initially bare Al(110), then modified (added O: 2.2 per nm²), recoil ejection of AlO from the surface, kick along the outward normal to the group AlO as a whole with ligands that it shared with its neighbours, which has 6 Al-Al, 1 Al-O and 2 O-Al bonds to the surface and whose Al lies 1.29 Å below the highest atom, 0.90 nm² cell at 0 K by r2SCAN molecular dynamics (remark: not checked against measurements) => estimated residual outward kinetic energy of Al after escape, for a recoil energy of 8.59 eV 0.21 eV, estimated residual outward kinetic energy of Al after escape, for a recoil energy of 9.062 eV 0.17 eV, estimated asymptotic outward kinetic energy of AlO for an initial recoil energy of 10.58 eV 2.14 eV